{"compound": "loss of one F atom from adsorbed RhF6 to the Rh(111) surface, leaving RhF5* and F*, at a boron precoverage of 23.8 atoms per nm²", "system": "1.01 nm² surface supercell", "method": "harmonic transition-state theory on r2SCAN+rVV10//rev-vdW-DF2", "remark": "the same calculation in rev-vdW-DF2 missed its lab check on clean surfaces' barriers; the layer has a lower arrangement that the search missed; the surface itself rearranges; counts from the reactant's rearranged layer; the slab's lower magnetic state isn't used; may be too fast, as any rise to the separated fragments isn't counted", "log10 of the reaction probability per collision from the gas (300 °C)": 0.0}